Q: What does HISS give for the (110) face of tetragonal Pb3Sn2S3Se2 [I4mm, #107] (11.8 Å film)?
A: The computed lowest direct band-gap energy E_dir is 1.922 eV.